{"compound": "CuSc3Y3Si2", "space_group": "P-62m", "method": "PET-MAD-S 1.6 (machine-learned potential)", "G_H [GPa]": 32.44, "VRH Young's modulus [GPa]": 84.20, "C11 [GPa]": 104.2, "C12 [GPa]": 50.72, "C13 [GPa]": 56.33, "C33 [GPa]": 90.40}